{"compound": "[WO₃(C₉H₆NO)(OH)]²⁻(aq)", "system": "distorted octahedral, singlet, ligand bound by 1 phenolic O and 1 ring N; ligand, in any protonation state: 8-hydroxyquinolinate", "method": "B3LYP-D4/C-PCM with no outer waters", "W–phenolic O bond length [Å]": 2.182, "W–N(ring) bond length [Å]": 2.395, "d_min(W=O) [Å]": 1.782, "longest W=O bond length [Å]": 1.799, "bond distance between tungsten and the hydroxyl oxygen [Å]": 2.093}
{"compound": "[WO₂(C₉H₆NO)(OH)₂]− in water", "system": "distorted octahedral, singlet, ligand bound by 1 phenolic O and 1 ring N; ligand, in any protonation state: 8-hydroxyquinolinate", "method": "B3LYP-D4/C-PCM with no outer waters", "W–phenolic O bond length [Å]": 2.111, "W–N(ring) bond length [Å]": 2.396, "d_min(W=O) [Å]": 1.752, "longest W=O bond length [Å]": 1.757, "bond distance between tungsten and the hydroxyl oxygen [Å]": 1.977}